First-principles data

Compound; Space group; Method; Remark; Incompressibility [GPa]
ordered Zn0.75Hg0.25S0.75Se0.25; Amm2; Stillinger-Weber (force field); -; 86
Ti3V2C3N2; I4/mmm; GGA-PBEsol; -; 301
Rb2SCl4Br2; I4/mmm; GGA-PBEsol; -; 14
cobalt(II) metaphosphate (CoP2O6); P-31m; r²SCAN; not the ground state; 207